Computed values

Within HSE06, P on N's site next to interstitial F in wurtzite GaN in P63mc (in its lowest form at each charge) (remark: not checked against measurements) is found to have a thermodynamic transition level ε(+1/-1) relative to the valence band maximum at a hydrostatic volumetric strain of -1.5% of 1.505 eV, a thermodynamic transition level ε(+1/-1) relative to the valence band maximum at a hydrostatic volumetric strain of +1.5% of 1.494 eV, an ε(+1/-1) − E<sub>VBM</sub> at -2% biaxial (001) strain of 1.487 eV, an ε(+1/-1) − E<sub>VBM</sub> at +2% biaxial (001) strain of 1.370 eV, a Fermi level above E<sub>V</sub> at which the stable charge state changes between +1 and -1, for the lowest-energy defect orientation at -1% strain under uniaxial stress along [100] of 1.461 eV and a Fermi level above E<sub>V</sub> at which the stable charge state changes between +1 and -1, for the lowest-energy defect orientation at +1% strain under uniaxial stress along [100] of 1.477 eV.

Cu<sub>Hf</sub> in zircon-type HfO<sub>4</sub>Si (in its lowest form at each charge) was studied in HSE06 (remark: the supercell may bias an open shell's anisotropy; not checked against measurements), where its thermodynamic transition level ε(-1/-2) relative to the valence band maximum at a hydrostatic volumetric strain of -1.5% equals 1.609 eV, its thermodynamic transition level ε(-1/-2) relative to the valence band maximum at a hydrostatic volumetric strain of +1.5% equals 1.494 eV, its ε(-1/-2) − E<sub>VBM</sub> at -2% biaxial (001) strain equals 1.642 eV, its ε(-1/-2) − E<sub>VBM</sub> at +2% biaxial (001) strain equals 1.469 eV, its Fermi level above E<sub>V</sub> at which the stable charge state changes between -1 and -2, for the lowest-energy defect orientation at -1% strain under uniaxial stress along [100] equals 1.568 eV and its Fermi level above E<sub>V</sub> at which the stable charge state changes between -1 and -2, for the lowest-energy defect orientation at +1% strain under uniaxial stress along [100] equals 1.533 eV.

Within HSE06, Au<sub>Si</sub> in 4H-CSi (in its lowest form at each charge) (remark: not checked against measurements) is found to have a thermodynamic transition level ε(0/-1) relative to the valence band maximum at a hydrostatic volumetric strain of -1.5% of 1.553 eV, a thermodynamic transition level ε(0/-1) relative to the valence band maximum at a hydrostatic volumetric strain of +1.5% of 1.530 eV, an ε(0/-1) − E<sub>VBM</sub> at -2% biaxial (001) strain of 1.331 eV, an ε(0/-1) − E<sub>VBM</sub> at +2% biaxial (001) strain of 1.555 eV, a Fermi level above E<sub>V</sub> at which the stable charge state changes between 0 and -1, for the lowest-energy defect orientation at -1% strain under uniaxial stress along [100] of 1.449 eV and a Fermi level above E<sub>V</sub> at which the stable charge state changes between 0 and -1, for the lowest-energy defect orientation at +1% strain under uniaxial stress along [100] of 1.527 eV.

Cu<sub>i</sub> in diamond cubic Si in Fd-3m, cubic (in its lowest form at each charge) was studied in HSE06, where its thermodynamic transition level ε(+1/0) relative to the valence band maximum at a hydrostatic volumetric strain of -1.5% equals 1.023 eV, its thermodynamic transition level ε(+1/0) relative to the valence band maximum at a hydrostatic volumetric strain of +1.5% equals 1.050 eV, its ε(+1/0) − E<sub>VBM</sub> at -2% biaxial (001) strain equals 0.877 eV, its CTL (+1/0) referenced to the valence band edge at -1% strain, uniaxial loading along [110] equals 0.951 eV and its CTL (+1/0) referenced to the valence band edge at +1% strain, uniaxial loading along [110] equals 0.992 eV.